DFT results

formula & case & functional & remark & result \\
\hline
Si$_2$Cl$_6$ adsorbate on a clean RuAl(110) substrate & molecularly adsorbed at 1.00 per nm² & r2SCAN+rVV10 & at best metastable, as a reacted form is lower in r2SCAN+rVV10 & E$_{def}$,surf 0.16 eV; adsorbate distortion energy 0.17 eV; ΔE$_{int}$ of the deformed adsorbate and slab -1.83 eV; nonlocal dispersion contribution to the adsorption energy -0.75 eV \\
step in which adsorbed CH$_3$C(O)CHCHCHCH and adsorbed O react to give adsorbed CH$_3$C(O)CHCCHCH and adsorbed OH on Ir(111) & - & RPBE//rev-vdW-DF2 & not checked against measurements & ΔE of reaction with adsorbates at infinite separation -0.08 eV \\